crystal, symmetry, theory, V/N [Å³ per atom]
orthorhombic Ir4CuNi3, "Pmm2, orthorhombic", PBEsol, 13
rhombohedral Hf3CrN4, "R-3m, rhombohedral", r2SCAN, 11